DFT results

Al0.67Sc0.33N (wurtzite), B content 8.33% of cation sites, (0001) film, equibiaxial strain -1%, one SQS realization (Al28Sc16B4N48), single polarization domain by LDA (remark: not checked against measurements) -> e33 1.91 C/m², e31 -0.98 C/m², e15 -0.33 C/m², piezoelectric stress constant e31,f of a clamped thin film -2.28 C/m²
Hf-substituted wurtzite GaN (cation-site fraction 6.25%) with compensating cation vacancies (cation-site fraction 2.08%), fully relaxed, single Ga44Hf3N48 SQS, single domain by r²SCAN+rVV10 (remark: not checked against measurements) -> e33 0.93 C/m², e31 -0.40 C/m², e15 -0.30 C/m², piezoelectric stress constant e31,f of a clamped thin film -0.66 C/m²
AlN (wurtzite), Zn content 16.7% and Ti content 16.7% of cation sites, (0001) film, equibiaxial strain +2%, one SQS realization (Al32Zn8Ti8N48), single polarization domain by r²SCAN+rVV10 (remark: not checked against measurements) -> e33 2.23 C/m², e31 -0.41 C/m², e15 -0.12 C/m², piezoelectric stress constant e31,f of a clamped thin film -1.50 C/m²
wurtzite AlN with Dy on 25% of the cation sites, stress-free, one quasi-random Al36Dy12N48 cell, single domain by r²SCAN (remark: not checked against measurements) -> e33 1.77 C/m², e31 -0.70 C/m², e15 -0.38 C/m², piezoelectric stress constant e31,f of a clamped thin film -1.47 C/m²
GaN (wurtzite), Y content 4.17% of cation sites, fully relaxed, single Ga46Y2N48 SQS, single domain by LDA (remark: not checked against measurements) -> e33 0.94 C/m², e31 -0.50 C/m², e15 -0.34 C/m², piezoelectric stress constant e31,f of a clamped thin film -0.77 C/m²
ZrO2 (Pca2₁) doped with Ti at 12.5% of the cation sublattice, (001)-oriented film, ε = +2% (biaxial), one Zr28Ti4O64 special quasirandom structure, monodomain, x1 along the long cell axis, x3 along P referenced to fluorite by LDA (remark: not checked against measurements) -> e33 -2.69 C/m², e31 -3.62 C/m², e32 -2.73 C/m², e15 -0.52 C/m², e24 0.69 C/m²
In- and Nb-codoped o-HfO2 (Pca2₁), In at 6.25% and Nb at 6.25% of the cation sublattice, no applied stress, random alloy modelled by one Hf28In2Nb2O64 SQS, single-domain, axis convention: 1 the longest axis, 3 parallel to P on the fluorite-referenced branch by PBEsol (remark: not checked against measurements) -> e33 -1.38 C/m², e31 -1.86 C/m², e32 -1.44 C/m², e15 -0.26 C/m², e24 0.70 C/m²
Hf0.5Zr0.5O2:Y (Pca2₁, 12.5% cation-site substitution, 3.12% of O sites vacant for charge balance), (001)-oriented film, ε = 0% (biaxial), one Hf14Zr14Y4O62 special quasirandom structure, monodomain, x1 along the long cell axis, x3 along P referenced to fluorite by LDA (remark: not checked against measurements) -> e33 -0.86 C/m², e31 0.37 C/m², e32 -1.02 C/m², e15 0.26 C/m², e24 0.85 C/m²
AlN (wurtzite), Sc content 41.7% of cation sites, (0001) film, equibiaxial strain 0%, one SQS realization (Al28Sc20N48), single polarization domain by PBEsol (remark: not checked against measurements; functionals disagree widely) -> e33 3.17 C/m²
HfO2:Er (Pca2₁, 6.25% cation-site substitution, 1.56% of O sites vacant for charge balance), (111)-oriented film, ε = 0% (biaxial), one Hf30Er2O63 special quasirandom structure, monodomain, x1 along the long cell axis, x3 along P referenced to fluorite by r²SCAN (remark: not checked against measurements) -> e33 -1.14 C/m², e31 -1.57 C/m², e32 -1.35 C/m², e15 -0.24 C/m², e24 0.60 C/m²
Hf0.5Zr0.5O2:Ho (Pca2₁, 6.25% cation-site substitution, 1.56% of O sites vacant for charge balance), no applied stress, random alloy modelled by one Hf15Zr15Ho2O63 SQS, single-domain, axis convention: 1 the longest axis, 3 parallel to P on the fluorite-referenced branch by HSE06 (remark: not checked against measurements) -> e33 -1.20 C/m², e31 -1.60 C/m², e32 -1.48 C/m², e15 -0.26 C/m², e24 0.57 C/m²
ZrO2:Ga (Pca2₁, 6.25% cation-site substitution, 1.56% of O sites vacant for charge balance), (001)-oriented film, ε = +1% (biaxial), one Zr30Ga2O63 special quasirandom structure, monodomain, x1 along the long cell axis, x3 along P referenced to fluorite by r²SCAN+rVV10 (remark: not checked against measurements) -> e33 -1.57 C/m², e31 -1.80 C/m², e32 -1.95 C/m², e15 -0.30 C/m², e24 0.93 C/m²
Hf0.5Zr0.5O2:Y (Pca2₁, 6.25% cation-site substitution, 1.56% of O sites vacant for charge balance), (001)-oriented film, ε = 0% (biaxial), one Hf15Zr15Y2O63 special quasirandom structure, monodomain, x1 along the long cell axis, x3 along P referenced to fluorite by LDA (remark: not checked against measurements) -> e33 -1.51 C/m², e31 -0.89 C/m², e32 -1.45 C/m², e15 -0.10 C/m², e24 0.72 C/m²
Sc- and Ta-codoped o-HfO2 (Pca2₁), Sc at 12.5% and Ta at 12.5% of the cation sublattice, no applied stress, random alloy modelled by one Hf24Sc4Ta4O64 SQS, single-domain, axis convention: 1 the longest axis, 3 parallel to P on the fluorite-referenced branch by r²SCAN (remark: not checked against measurements) -> e33 -1.31 C/m², e31 -2.23 C/m², e32 -1.59 C/m², e15 -0.39 C/m², e24 0.62 C/m²
AlN (wurtzite), Ca content 16.7% and Hf content 16.7% of cation sites, fully relaxed, single Al32Ca8Hf8N48 SQS, single domain by LDA (remark: not checked against measurements) -> e33 1.99 C/m², e31 -0.75 C/m², e15 -0.35 C/m², piezoelectric stress constant e31,f of a clamped thin film -1.90 C/m²
GaN (wurtzite), Zn content 12.5% and W content 4.17% of cation sites, fully relaxed, single Ga40Zn6W2N48 SQS, single domain by r²SCAN+rVV10 (remark: not checked against measurements) -> e33 0.80 C/m², e31 -0.42 C/m², e15 -0.26 C/m², piezoelectric stress constant e31,f of a clamped thin film -0.64 C/m²
BeO (wurtzite), Zn content 50% of cation sites, fully relaxed, single Be24Zn24O48 SQS, single domain by HSE06 (remark: not checked against measurements) -> e33 1.05 C/m², e31 -0.39 C/m², e15 -0.16 C/m², piezoelectric stress constant e31,f of a clamped thin film -0.79 C/m²
ZrO2:Cr (Pca2₁, 6.25% cation-site substitution, 1.56% of O sites vacant for charge balance), no applied stress, random alloy modelled by one Zr30Cr2O63 SQS, single-domain, axis convention: 1 the longest axis, 3 parallel to P on the fluorite-referenced branch by LDA (remark: not checked against measurements) -> e33 -1.79 C/m², e31 -0.78 C/m², e32 -1.45 C/m², e15 -0.05 C/m², e24 0.73 C/m²
AlN (wurtzite), Mg content 8.33% and Ti content 8.33% of cation sites, (0001) film, equibiaxial strain -3%, one SQS realization (Al40Mg4Ti4N48), single polarization domain by r²SCAN (remark: not checked against measurements) -> e33 1.13 C/m², e31 -0.74 C/m², e15 -0.47 C/m², piezoelectric stress constant e31,f of a clamped thin film -1.08 C/m²
O-deficient orthorhombic Pca2_1 ZrO2 with uncompensated vacancies on 3.12% of the O sites, +2% biaxially strained single-domain (001) film, Zr32O62 cell, axes 1 and 3 along the long axis and the fluorite-referenced polarization, respectively by PBEsol (remark: not checked against measurements) -> e33 -2.51 C/m², e31 -2.45 C/m², e32 -2.01 C/m², e15 -0.50 C/m², e24 0.61 C/m²
GaN (wurtzite), Sc content 50% of cation sites, (0001) film, equibiaxial strain -1%, one SQS realization (Ga24Sc24N48), single polarization domain by LDA (remark: not checked against measurements) -> e33 2.52 C/m², e31 -0.66 C/m², e15 -0.25 C/m², piezoelectric stress constant e31,f of a clamped thin film -2.82 C/m²
GaN (wurtzite), Zn content 8.33% and Zr content 8.33% of cation sites, fully relaxed, single Ga40Zn4Zr4N48 SQS, single domain by PBEsol (remark: not checked against measurements) -> e33 1.19 C/m², e31 -0.51 C/m², e15 -0.29 C/m², piezoelectric stress constant e31,f of a clamped thin film -0.89 C/m²
AlN (wurtzite), Ca content 4.17% and Ta content 2.08% of cation sites, fully relaxed, single Al45Ca2TaN48 SQS, single domain by PBEsol (remark: not checked against measurements) -> e33 1.68 C/m², e31 -0.64 C/m², e15 -0.35 C/m², piezoelectric stress constant e31,f of a clamped thin film -1.25 C/m²
Hf0.5Zr0.5O2 (Pca2₁) doped with Ge at 6.25% of the cation sublattice, (111)-oriented film, ε = +2% (biaxial), one Hf15Zr15Ge2O64 special quasirandom structure, monodomain, x1 along the long cell axis, x3 along P referenced to fluorite by PBEsol (remark: not checked against measurements; functionals disagree widely) -> e33 -2.19 C/m²
O-doped wurtzite Al0.75Sc0.25N with O on 6.25% of anion sites and charge-compensating vacancies on 2.08% of cation sites, (0001) film, equibiaxial strain 0%, one SQS realization (Al35Sc12N45O3), single polarization domain by r²SCAN+rVV10 (remark: not checked against measurements) -> e33 2.05 C/m², e31 -0.66 C/m², e15 -0.27 C/m², piezoelectric stress constant e31,f of a clamped thin film -1.65 C/m²
ZrO2:La (Pca2₁, 6.25% cation-site substitution, 1.56% of O sites vacant for charge balance), (111)-oriented film, ε = +1% (biaxial), one Zr30La2O63 special quasirandom structure, monodomain, x1 along the long cell axis, x3 along P referenced to fluorite by r²SCAN (remark: not checked against measurements) -> e33 -1.44 C/m², e31 -2.45 C/m², e32 -2.08 C/m², e15 -0.42 C/m², e24 0.67 C/m²
HfO2:Ca (Pca2₁, 6.25% cation-site substitution, 3.12% of O sites vacant for charge balance), (111)-oriented film, ε = +2% (biaxial), one Hf30Ca2O62 special quasirandom structure, monodomain, x1 along the long cell axis, x3 along P referenced to fluorite by r²SCAN (remark: not checked against measurements) -> e33 -1.13 C/m², e31 -2.37 C/m², e32 -1.79 C/m², e15 -0.37 C/m², e24 0.55 C/m²
Pca2_1 ZrO2:La with 6.25% La on the cation sublattice and 1.56% compensating plus 1.56% uncompensated V_O on the O sublattice, no applied stress, random alloy modelled by one Zr30La2O62 SQS, single-domain, axis convention: 1 the longest axis, 3 parallel to P on the fluorite-referenced branch by r²SCAN (remark: not checked against measurements; the gap is narrow, which makes responses unsure) -> e33 -1.63 C/m², e31 -1.86 C/m², e32 -1.98 C/m², e15 -0.34 C/m², e24 0.66 C/m²
layer-ordered lanthanum-substituted ZrO2 in the polar oIII phase (Pca2_1, 12.5 cat.% dopant filling consecutive cation planes in turn normal to a, compensated by V_O on 3.12% of the O sublattice), fully relaxed (zero stress), Zr28La4O62 supercell, single ferroelectric domain, Voigt axes 1 ∥ long lattice vector and 3 ∥ P counted from fluorite by r²SCAN (remark: not checked against measurements; a more distorted form of the stress-free polar phase is lower) -> e33 -0.97 C/m², e31 -0.83 C/m², e32 -2.10 C/m², e15 -0.01 C/m², e24 0.50 C/m²
AlN (wurtzite), La content 33.3% of cation sites, fully relaxed, single Al32La16N48 SQS, single domain by HSE06 (remark: not checked against measurements) -> e33 1.12 C/m², e31 -0.84 C/m², e15 -0.77 C/m², piezoelectric stress constant e31,f of a clamped thin film -1.33 C/m²
polar orthorhombic (Pca21) HfO2 with Gd on 3.12% of the cation sites and Nb on 3.12% of the cation sites, stress-free, one quasi-random Hf30GdNbO64 cell, single domain, axis 1 the long one and 3 along the polarization as counted from fluorite by HSE06 (remark: not checked against measurements) -> e33 -1.35 C/m², e31 -2.09 C/m², e32 -1.49 C/m², e15 -0.34 C/m², e24 0.58 C/m²
Al0.67Sc0.33N (wurtzite), Gd content 12.5% of cation sites, fully relaxed, single Al26Sc16Gd6N48 SQS, single domain by PBEsol (remark: not checked against measurements) -> e33 2.80 C/m², e31 -0.79 C/m², e15 -0.26 C/m², piezoelectric stress constant e31,f of a clamped thin film -2.86 C/m²